Crystal & System & Functional & Remark & Result \\
\hline
XeF$_2$ on α-cristobalite SiO$_2$(101) with 4.9 single silanols per nm² & associative (non-dissociative) adsorption at 0.61 nm⁻² & rev-vdW-DF2//r²SCAN+rVV10 & the same calculation in r2SCAN+rVV10 missed its lab check; at best metastable, as a reacted form is lower in r2SCAN+rVV10 & E$_{slab}$+ads − E$_{slab}$ − E$_{ads}$,free -0.52 eV \\
BH$_2$Cl/Mo(111) adsorption system & - & optB88-vdW//rev-vdW-DF2 & the same calculation in rev-vdW-DF2 missed its lab check; some starts fell apart, so it may be short-lived & chemisorption or physisorption energy (negative if bound) -2.50 eV; ΔE$_f$ (vs. BH$_3$(g), HCl(g), H$_2$(g)) -3.45 eV \\
Hf(NEtMe)4 adsorbed on fluorinated monoclinic HfO2(-111), with 18.3 F per nm² & associative (non-dissociative) adsorption at 0.76 nm⁻² & rev-vdW-DF2//r²SCAN+rVV10 & not checked against measurements; the surface is metastable, as it has a lower form; a bond of the surface opens & E$_{slab}$+ads − E$_{slab}$ − E$_{ads}$,free -1.66 eV \\
SiH3(NMe2) adsorbed on Si(100)-(2×1), with one Cl on each dimer atom & associative (non-dissociative) adsorption at 0.85 nm⁻² & CCSD(T)-corrected RPA+rSE//r²SCAN+rVV10 & not checked against measurements & E$_{slab}$+ads − E$_{slab}$ − E$_{ads}$,free -0.33 eV \\
adsorbed Si$_2$Cl$_6$ on hydroxylated anatase-TiO$_2$(001), 4.7 terminal OH/nm² & associative (non-dissociative) adsorption at 0.78 nm⁻² & ωB97M-V//r²SCAN+rVV10 & not checked against measurements; the real surface's reconstruction is left out & E$_{slab}$+ads − E$_{slab}$ − E$_{ads}$,free -1.07 eV \\
NHNH adsorbed on N/Ti-terminated TiN(100) & - & rev-vdW-DF2 & this method missed its lab check & chemisorption or physisorption energy (negative if bound) -2.04 eV; formation energy relative to NH$_3$(g) and H$_2$(g) 1.21 eV \\
SiMeCl3 adsorbed on bare α-Al2O3(0001) & associative (non-dissociative) adsorption at 0.73 nm⁻² & RPBE-D3//r²SCAN+rVV10 & not checked against measurements; at best metastable, as a reacted form is lower in r2SCAN+rVV10 & E$_{slab}$+ads − E$_{slab}$ − E$_{ads}$,free -0.86 eV \\
Al(CH$_3$CH(CH$_3$)O)I2/Al$_3$Ti(110) (Al-terminated) & - & r²SCAN+rVV10//rev-vdW-DF2 & the same calculation in rev-vdW-DF2 missed its lab check & chemisorption or physisorption energy (negative if bound) -3.06 eV; E$_{form}$ (ref. Al(s), CH$_4$(g), H$_2$O(g), HI(g), H$_2$(g)) -3.39 eV \\
CO$_2$/Ir(211) adsorption system & - & rev-vdW-DF2 & this method missed its lab check & chemisorption or physisorption energy (negative if bound) -0.62 eV; ΔE$_f$ (vs. H$_2$O(g), CH$_4$(g), H$_2$(g)) 1.36 eV \\
atomic Cl adsorbed on Al-terminated θ-CuAl2(001) & - & optB88-vdW//rev-vdW-DF2 & the same calculation in rev-vdW-DF2 missed its lab check & chemisorption or physisorption energy (negative if bound) -3.94 eV; formation energy relative to HCl(g) and H$_2$(g) -1.73 eV \\
CO2 adsorbed on hydroxylated bixbyite Y2O3(111), with 3.1 bridging OH per nm² & coverage 0.52 per nm², intact & ωB97M-V//r²SCAN+rVV10 & not checked against measurements & E$_{slab}$+ads − E$_{slab}$ − E$_{ads}$,free -1.79 eV \\
Co(iPr-dad)2 adsorbed on Al/Co-terminated CoAl(110) & iPr-dad: 1,4-diisopropyl-1,4-diazabutadiene & optB88-vdW//rev-vdW-DF2 & the same calculation in rev-vdW-DF2 missed its lab check & chemisorption or physisorption energy (negative if bound) -2.07 eV; formation energy w.r.t. Co(s) + CH$_4$(g) + NH$_3$(g) + H$_2$(g) 13.56 eV \\
tBuOH adsorbed on bare Cu(111) & associative (non-dissociative) adsorption at 1.14 nm⁻² & rev-vdW-DF2 & the same calculation in r2SCAN+rVV10 missed its lab check & E$_{slab}$+ads − E$_{slab}$ − E$_{ads}$,free -0.56 eV \\
CH3COOH/MgO(100) (clean surface) & associative (non-dissociative) adsorption at 0.71 nm⁻² & r²SCAN+rVV10 & at best metastable, as a reacted form is lower in r2SCAN+rVV10 & E$_{slab}$+ads − E$_{slab}$ − E$_{ads}$,free -0.62 eV \\
atomic I adsorbed on Al/Ni-terminated NiAl(110) & - & optB88-vdW//rev-vdW-DF2 & the same calculation in rev-vdW-DF2 missed its lab check & chemisorption or physisorption energy (negative if bound) -2.68 eV; formation energy relative to HI(g) and H$_2$(g) -1.60 eV \\
Al(CH$_3$)Cl$_2$/Ru(0001) adsorption system & - & optB88-vdW//rev-vdW-DF2 & the same calculation in rev-vdW-DF2 missed its lab check; a bond is so stretched that an adsorbate may be little more than its pieces; some starts fell apart, so it may be short-lived & chemisorption or physisorption energy (negative if bound) -2.31 eV; formation energy w.r.t. Al(s) + CH$_4$(g) + HCl(g) + H$_2$(g) -4.09 eV \\
Si2H6 adsorbed on Rh(111) precovered with 1.3 acac per nm² & 1.57 nm² cell, acac: acetylacetonate & rev-vdW-DF2 & this method missed its lab check on clean surfaces; an adsorbed state may be short-lived; only a state on top of the layer, and a chemisorbed one may have been missed; it may split as it lands & chemisorption or physisorption energy (negative if bound) -0.25 eV \\
Si2Cl6 adsorbed on bare Ge(100), with buckled dimers (p(2×2)) & coverage 0.78 per nm², intact & rev-vdW-DF2//r²SCAN+rVV10 & the same calculation in r2SCAN+rVV10 missed its lab check; at best metastable, as a reacted form is lower in r2SCAN+rVV10 & E$_{slab}$+ads − E$_{slab}$ − E$_{ads}$,free -0.59 eV \\
Hf(OiPr)4 adsorbed on bare W(110) & associative (non-dissociative) adsorption at 0.67 nm⁻² & rev-vdW-DF2 & the same calculation in r2SCAN+rVV10 missed its lab check; counts from the monomer, though the vapour can be largely dimers & E$_{slab}$+ads − E$_{slab}$ − E$_{ads}$,free -3.40 eV \\
Al(CH3)3 adsorbed on Al-terminated Al3Ta(110) & - & RPBE//rev-vdW-DF2 & the same calculation in rev-vdW-DF2 missed its lab check; some starts fell apart, so it may be short-lived & chemisorption or physisorption energy (negative if bound) -0.26 eV; formation energy E$_f$ with respect to solid aluminum and gaseous CH$_4$ and H$_2$ 1.84 eV \\